According to DFT (r2SCAN), neutral $\mathrm{F_{i}}$ in RbLiHgF$_{6}$ (rubidium lithium mercury fluoride) (space group P312) (27-atom cell) has a largest displacement of a host atom of 0.585 angstrom.